First-principles data

Crystal	Symmetry	Method	Density [g/cm³]	Average nearest-neighbor distance [angstrom]	Unit-cell parameter a [angstrom]	Mean Zn-site bond distance (CN = 6) [angstrom]	expt.
rock-salt zinc oxide	No. 225	PBE	6.620	2.169	4.338	2.169	density = 6.91 g/cm³ (rock salt), a = 4.28 Å (rock-salt (NaCl), metastable, retained after pressure release, energy-dispersive X-ray diffraction)